First-principles data

Fe4Al3Ge (P4/mmm) / hybrid DFT (HSE06) (remark: doubtful: it relaxed to a cell whose proportions differ from the given one's by over 8%) / calculated band-gap energy 0.00 eV
Ag-Ti compound AgTi4 (I4/mmm, #139), at the lattice parameters of AgAl4 / hybrid DFT (HSE06) / calculated band-gap energy 0.00 eV
Ti2VWN2 (P4mm), on the lattice of Ti2TaWN2 / DFT (LDA) / calculated band-gap energy 0.00 eV
K3CuC4N4 (R3c) / M06-SX / calculated band-gap energy 5.88 eV
Sb2Te2O7 (C2/m, #12) / r2SCAN+rVV10 / calculated band-gap energy 2.77 eV
lanthanum tantalum arsenide (LaTaAs) (P4/nmm, #129), at the lattice parameters of LaZrAs / hybrid DFT (HSE06) / calculated band-gap energy 0.00 eV
B2NP (P-4m2, #115), +3% (110) biaxial strain / evGW0@r2SCAN / calculated band-gap energy 1.88 eV
HP-clinoenstatite MgSiO3, -2.25% biaxial strain in (001), no Poisson relaxation / mBJ / calculated band-gap energy 7.01 eV [expt.: unstrained MgSiO3 (enstatite, Pbca): band gap = 8.8 eV (300 K, normal-incidence specular reflectance)]
barium rhodium boride (BaRh3B2) (P6/mmm, #191), -1% (0001) biaxial strain / mBEEF / calculated band-gap energy 0.00 eV
cadmium mercury zinc sulfide (CdHg2ZnS4) (R3m, #160) / vdW-DF-cx / calculated band-gap energy 0.19 eV
Al2SiS (I-42d, #122), -2% uniaxial strain parallel to [100] / WC / calculated band-gap energy 0.96 eV
BaAgAsSe3 (P21/m, #11) / DFT (PBEsol) / calculated band-gap energy 0.22 eV